First-principles data

Compound, Space group, System, Theory, Remark, Result
YHg3Br6, "C2/m, No. 12", -, r²SCAN+rVV10, -, ρ_calc 6.15 g/cm3; E_coh per atom 2.67 eV atom⁻¹
Ta3Nb2ReRu4, "R-3m, No. 166", -, PBE, -, mean atomic volume 16.1 Å³/atom
RbFeO2, Ima2, -, "r²SCAN linear response, Monte Carlo", -, AFM transition temperature T_N from linear-response J_ij 1039 K
MnV2O4, I41/a, "double counting: following, kelvin: 600", "PBEsol+DMFT at 600 K with no U on the anions, paramagnetic", -, DMFT bandgap E_g in the PM phase 0.0 eV; maximum persistent local magnetic moment along one axis in the paramagnetic state (DMFT) 4.7 Bohr magnetons; largest DMFT instantaneous on-site magnetic moment (z component) 4.77 Bohr magnetons
LiMgTiRuO6, "R3, No. 146", -, r²SCAN, -, ΔE_f -2.32 eV atom⁻¹
YCuOSe, "P4/nmm, No. 129", -, r²SCANh, -, mean atomic volume 16.4 Å³/atom
BaPa2O6, "P4/mmm, No. 123", -, "r²SCAN, of the electrons alone, at long wavelengths", -, refractive index n 2.057; birefringence 0.033
KPd2In3, "R-3m, No. 166", -, r²SCAN+rVV10, -, total magnetic moment per atom 0.00 μB/atom
CuSnTa2Se4, R3m, -, r²SCAN, -, ρ_calc 8.52 g/cm3; decomposition energy (negative if stable) 109 meV atom⁻¹; E_coh per atom 4.74 eV atom⁻¹; density of states at the Fermi level 0.17 per eV per atom
Gd2Rh4CdPb, "P4/mmm, No. 123", -, r²SCAN, -, B_0 133 GPa
BaSr(BH4)3Cl, "Cmcm, No. 63", -, r²SCAN, -, mean atomic volume 13.0 Å³/atom
S2O7I3Cl3, "P1, No. 1", -, r²SCAN+D4, -, total magnetic moment per atom 0.00 μB/atom
SrGdCuTe3, "Cmcm, No. 63", -, r²SCAN, -, mean atomic volume 30.4 Å³/atom
Ta4MnB5, "Cmcm, No. 63", -, r²SCAN, the magnetic order is undecided, largest atom-resolved magnetic moment 2.41 Bohr magnetons; spontaneous magnetization 0.25 T; spin polarization ratio at the Fermi energy (absolute value) 5 %; ferromagnetic stabilization energy relative to the lowest competing magnetic order 2 meV per magnetic atom
Li2SrTiSe4, "Fddd, No. 70", -, PBE, -, mean atomic volume 25.4 Å³/atom
La2IrSi, "Cmc21, No. 36", -, r²SCAN, -, total magnetic moment per atom 0.00 μB/atom
Mg2Hf7Os3Rh6, "P-3m1, No. 164", -, PBE, -, ρ_calc 13.52 g/cm3; decomposition energy (negative if stable) 24 meV atom⁻¹; E_coh per atom 6.73 eV atom⁻¹; density of states at the Fermi level 0.50 per eV per atom
CsBa2F5, "Imm2, No. 44", -, r²SCAN, -, ΔE_f -3.79 eV atom⁻¹
BaB2S4, Cc, -, r²SCAN, -, ρ_calc 3.15 g/cm3; decomposition energy (negative if stable) -36 meV atom⁻¹; E_coh per atom 4.90 eV atom⁻¹
(S4)(BBr4)2, C2/m, -, r²SCAN+D4, -, ΔE_f -0.29 eV atom⁻¹
Sc3Au4Ga2, "Amm2, No. 38", -, r²SCAN, -, B_0 114 GPa
Na3Nb(O2)4, "I-42m, No. 121", -, HSE06, -, theoretical lowest direct bandgap 4.58 eV
HgMn2Te2, "I4/mmm, No. 139", -, r²SCAN+rVV10, -, ρ_calc 6.44 g/cm3; E_coh per atom 2.94 eV atom⁻¹
Na2Al2Si3C5, R3m, -, HSE06, -, mean atomic volume 11.8 Å³/atom
RbEuGdF6, "P-6, No. 174", -, PBE, -, ΔE_f -3.67 eV atom⁻¹
LiMgPtP, "F-43m, No. 216", -, PBE, -, ΔE_f -0.57 eV atom⁻¹
Ta6Si3B, P63/mcm, -, r²SCAN, -, total magnetic moment per atom 0.00 μB/atom
K2MnPdCl6, P21/c, transition: Néel, "PBE force theorem, Monte Carlo", -, Néel temperature T_N from force-theorem exchange parameters 317 K
Ni2GaAl, "Fm-3m, No. 225", -, the RPA on formation and cohesion (on PBEsol's orbitals), -, compound formation energy from RPA total energies -0.49 eV atom⁻¹
MnCl2, "P2/m, No. 10", -, PBE, -, total magnetic moment per atom 0.56 μB/atom
Fe2OF4, Cc, -, r²SCAN+U fit to orders, -, spin-wave bandwidth from exchange constants fitted to magnetic orderings 68 meV; θ_CW (fit to energies of magnetic configurations) -762 K; magnon speed from a fit to the energies of magnetic configurations 20.3 km s⁻¹; MFA antiferromagnetic transition temperature T_N by energy-mapping analysis 575 K
α-NaFeO2-type SrHfN2, -, compare: structure, PBEsol, -, V_0 (PBEsol) 13.98 Å³/atom; PBEsol formation enthalpy ΔH_f at 0 K -1.494 eV atom⁻¹